Within DFT (LDA), (Li, P)-codoped w-GaN with Li on 8.33% and P on 8.33% of cation sites (stress-free, one quasi-random Ga40Li4P4N48 cell) (remark: the same calculation in r2SCAN+rVV10 missed its lab check) is found to have a high-frequency dielectric constant perpendicular to the c axis of 5.72 and an electronic contribution-only relative permittivity ε_∞,33, 3 ∥ c of 5.96.
wurtzite GaN with 33.3% Dy on the cation sublattice (stress-free, one quasi-random Ga32Dy16N48 cell) was studied in DFT-r2SCAN (remark: the same calculation in r2SCAN+rVV10 missed its lab check), where its high-frequency dielectric constant perpendicular to the c axis equals 6.07 and its electronic contribution-only relative permittivity ε_∞,33, 3 ∥ c equals 6.13.
Within DFT-r2SCAN, wurtzite AlN with Nd on 33.3% of the cation sites (stress-free, one quasi-random Al32Nd16N48 cell) (remark: the same calculation in r2SCAN+rVV10 missed its lab check) is found to have a high-frequency dielectric constant perpendicular to the c axis of 5.76 and an electronic contribution-only relative permittivity ε_∞,33, 3 ∥ c of 5.74.
Within DFT (LDA), AlN (wurtzite), Zr content 6.25% of cation sites, compensating cation vacancies 2.08% of cation sites (stress-free, one quasi-random Al44Zr3N48 cell) (remark: the same calculation in r2SCAN+rVV10 missed its lab check) is found to have a high-frequency dielectric constant perpendicular to the c axis of 4.75 and an electronic contribution-only relative permittivity ε_∞,33, 3 ∥ c of 5.00.
Within DFT-r2SCAN, hexagonal wurtzite Al₀.₇₅Sc₀.₂₅N with a cation-site Zn fraction of 8.33% and an anion-site O fraction of 8.33% (stress-free, one quasi-random Al32Sc12Zn4N44O4 cell) (remark: the same calculation in r2SCAN+rVV10 missed its lab check) is found to have a high-frequency dielectric constant perpendicular to the c axis of 4.77 and an electronic contribution-only relative permittivity ε_∞,33, 3 ∥ c of 4.96.
(Sr, Zr)-codoped w-AlN with Sr on 8.33% and Zr on 8.33% of cation sites (stress-free, one quasi-random Al40Sr4Zr4N48 cell) was studied in DFT (LDA) (remark: the same calculation in r2SCAN+rVV10 missed its lab check), where its high-frequency dielectric constant perpendicular to the c axis equals 5.16 and its electronic contribution-only relative permittivity ε_∞,33, 3 ∥ c equals 5.39.
(In, Lu)-codoped w-AlN with In on 8.33% and Lu on 8.33% of cation sites (stress-free, one quasi-random Al40In4Lu4N48 cell) was studied in DFT (LDA) (remark: the same calculation in r2SCAN+rVV10 missed its lab check), where its high-frequency dielectric constant perpendicular to the c axis equals 4.93 and its electronic contribution-only relative permittivity ε_∞,33, 3 ∥ c equals 5.15.
Within DFT-r2SCAN, wurtzite GaN with 4.17% B on the cation sublattice ((0001) film at +2% biaxial strain, one quasi-random Ga46B2N48 cell) (remark: the same calculation in r2SCAN+rVV10 missed its lab check) is found to have a high-frequency dielectric constant perpendicular to the c axis of 5.56 and an electronic contribution-only relative permittivity ε_∞,33, 3 ∥ c of 5.56.
Within DFT-r2SCAN, wurtzite GaN with Ca on 6.25% of the cation sites and compensating vacancies on 2.08% of the N sites (stress-free, one quasi-random Ga45Ca3N47 cell) (remark: the same calculation in r2SCAN+rVV10 missed its lab check) is found to have a high-frequency dielectric constant perpendicular to the c axis of 5.65 and an electronic contribution-only relative permittivity ε_∞,33, 3 ∥ c of 5.79.
Within DFT-r2SCAN, wurtzite Al0.75Sc0.25N with Si on 6.25% of the cation sites and compensating vacancies on 2.08% of the cation sites ((0001) film at +3% biaxial strain, one quasi-random Al32Sc12Si3N48 cell) (remark: the same calculation in r2SCAN+rVV10 missed its lab check) is found to have a high-frequency dielectric constant perpendicular to the c axis of 4.85 and an electronic contribution-only relative permittivity ε_∞,33, 3 ∥ c of 5.08.
Within r2SCAN+rVV10, (Mg, Ta)-codoped w-AlN with Mg on 8.33% and Ta on 4.17% of cation sites (stress-free, one quasi-random Al42Mg4Ta2N48 cell) (remark: this method missed its lab check) is found to have a high-frequency dielectric constant perpendicular to the c axis of 4.38 and an electronic contribution-only relative permittivity ε_∞,33, 3 ∥ c of 4.60.
Within DFT-HSE06, (Mg, Nb)-codoped w-GaN with Mg on 4.17% and Nb on 2.08% of cation sites (stress-free, one quasi-random Ga45Mg2NbN48 cell) (remark: the same calculation in r2SCAN+rVV10 missed its lab check) is found to have a high-frequency dielectric constant perpendicular to the c axis of 5.14 and an electronic contribution-only relative permittivity ε_∞,33, 3 ∥ c of 5.30.